Simulation summary

| Crystal | Symmetry | Functional | Result |
|---|---|---|---|
| Ni3MnCr2(PO4)6 | R3 | r2SCAN+U | distance between the nearest phosphorus and oxygen atoms 1.49 Å; distance between the nearest manganese and oxygen atoms 1.84 Å; distance between the nearest nickel and oxygen atoms 1.91 Å; distance between the nearest chromium and oxygen atoms 2.01 Å |
| triclinic C₁₀H₂₀Cl₃NbO₂ | P1̄ | r2SCAN+rVV10 | density of states effective mass for electrons 14 m0; conduction-band effective DOS at room temperature 1.3e+21 cm⁻³; energy difference between the first and second conduction bands 0.00 eV; hole effective mass mh* 32 m0; m*_DOS,h 15 m0; hole effective density of states (Nv) at room temperature 1.4e+21 cm⁻³ |
| orthorhombic InPt₅Pd₆ | Cmmm | DFT-r2SCAN | plasma frequency ωp 4.84 eV; rms electron group velocity at EF 3.45 ×10⁵ m/s; ρ·λ 8.82 ×10⁻¹⁶ Ω m²; min. plasma freq. 4.38 eV; maximum Drude plasma frequency 5.29 eV; ρ × λ (best axis) 7.71 ×10⁻¹⁶ Ω m² |
| Ag2Ni3(HPO4)(PO4)2 | Ima2 | r2SCAN+U | energy separation to the next valence band of the same spin 0.05 eV |